Computed values

hybrid DFT (HSE06) run on 4H-silicon carbide, pair made of interstitial carbon and interstitial carbon, 4H polytype, charge +1, spin 1/2, about Cs symmetry, nucleus: C with 4 Si at 1.80 to 1.90 Å, 2.8 Å from the atom with the most spin, mean of 2 alike finished: A(¹³C) principal value (smallest in magnitude) = 11.0 MHz, intermediate-magnitude principal value of the ¹³C hyperfine tensor = 11.3 MHz, ¹³C hyperfine tensor eigenvalue with the largest absolute value = 32.7 MHz, core-polarization contribution to the ¹³C isotropic hyperfine coupling constant = -7.65 MHz